First-principles data

Task: estimate the GGA-PBEsol result for the Cl_Se defect (4-fold site) in cubic W₄AlSe₈ (F4̄3m, #216) (site fraction 1/16) (remark: doubtful: the cells may differ in a second way, such as a distortion that only some of them made, so their differences needn't come from the stated change).
Answer: density of states N(E) averaged over approximately EF ± 0.4 eV 0.466 states/eV per atom

Q: What does GGA-PBEsol give for tetragonal CaMgGa₃ (I4̄m2, #119)?
A: The density of states N(E) averaged over approximately EF ± 0.2 eV is 0.244 states/eV per atom, the Hill shear modulus is 37.98 GPa, the modulus of elasticity (Hill average) is 92.19 GPa, the single-crystal elastic constant C11 is 94.17 GPa, the single-crystal elastic constant C12 is 37.47 GPa and the single-crystal elastic constant C13 is 25.02 GPa.

Task: estimate the HSE result for neutral vanadium on the W site in cubic ZrV₄W (F4̄3m, #216) (24 atoms per supercell).
Answer: density of states N(E) averaged over approximately EF ± 0.4 eV 1.025 states/eV per atom

Task: estimate the GGA-PBEsol result for Hf substituting for Ti (site 1 of 2) in NbTi3O8 (C2/m) (1 in 12).
Answer: density of states N(E) averaged over approximately EF ± 0.4 eV 0.461 states/eV per atom

Q: What does r2SCAN+rVV10 give for the (110) surface of cubic LaOH (F4̄3m, #216) (slab thickness = 7.9 Å)?
A: The ionization energy is 4.61 eV.

Task: estimate the r²SCAN result for monoclinic ordered Ge₂Sn₁.₅Si₁.₅C₃ (Cm, #8).
Answer: average distance between Si and its 2 nearest neighbours 1.949 Å and average distance between Sn and its 2 nearest neighbours 2.219 Å

Task: estimate the HSE06+D3(BJ) result for nevskite (BiSe) (P3̄m1, #164).
Answer: theoretical largest gap near EF 0.222 eV and theoretical HOMO-LUMO gap 0.222 eV

Task: estimate the r2SCAN+D3(BJ) result for the neutral Csᵢ defect in orthorhombic Cs₄AuBr₃ (Cmmm, #65) (32 atoms per supercell).
Answer: total spin magnetic moment of the cell 1 Bohr magnetons and maximum spin magnetic moment on a single atom 0.047 Bohr magnetons